Calculated properties

tetragonal YZrAs [I4/mmm, No. 139] was studied in r²SCAN, where its μ_0M_s equals 0.067 T and its electron spin polarisation at εF equals -26 %.